Na₂HPO₃·5H₂O (Pmn2₁); r²SCAN and r²SCAN+rVV10; refractive index for polarisation parallel to the a-axis: 1.459; nb: 1.473; n (E ∥ c): 1.456 [expt.: refractive index = 1.443 (at 589 nm, 298 K)]
As₄Sr₃ (Fdd2); r2SCAN meta-GGA; refractive index for polarisation parallel to the a-axis: 3.419; nb: 2.997; n (E ∥ c): 2.903
B₆BaF₂O₂₄Si₃Y₆ (P3m1); r2SCAN meta-GGA; ordinary index of refraction no (E ⊥ c): 1.799; n (E ∥ c): 1.762
Se₂Te (P2₁); r2SCAN meta-GGA; refractive index for light polarized along z: 2.793; nb: 3.479; refractive index for polarisation parallel to the a-axis: 3.798
NNbO₂Sr (Ima2); r2SCAN meta-GGA; refractive index for polarisation parallel to the a-axis: 3.404; nb: 2.720; n (E ∥ c): 2.368
InO₆Y₃ (Cmc2₁); r2SCAN meta-GGA; refractive index for polarisation parallel to the a-axis: 1.991; nb: 2.021; n (E ∥ c): 2.079
GeNb(PO4)3 (R3c); r2SCAN meta-GGA; ordinary index of refraction no (E ⊥ c): 1.776; n (E ∥ c): 1.737
Ca₂O₆SrW (R3); r2SCAN meta-GGA; ordinary index of refraction no (E ⊥ c): 1.954; n (E ∥ c): 1.924
BF₆InSr (P1); r2SCAN meta-GGA; RI for light linearly polarised in the direction θ = 26° (from z), φ = −96° (from x): 1.520; RI for light linearly polarised in the direction θ = 66° (from z), φ = 59° (from x): 1.534; RI for light linearly polarised in the direction θ = 80° (from z), φ = 153° (from x): 1.569
In2Se3 (I41md); r2SCAN meta-GGA; ordinary index of refraction no (E ⊥ c): 2.316; n (E ∥ c): 2.247
CaO₇Ti₂Zn₂ (Imm2); r2SCAN meta-GGA; refractive index for polarisation parallel to the a-axis: 2.220; nb: 2.109; n (E ∥ c): 2.034
O₂Se (Cc); r²SCAN and r²SCAN+rVV10; RI for light linearly polarised in the direction θ = 41° (from z), φ = 180° (from x): 1.747; nb: 1.914; RI for light linearly polarised in the direction θ = 49° (from z), φ = 0° (from x): 1.951 [expt.: O2Se (P42/mbc): refractive index = 1.76 (at 589 nm, in the basal plane)]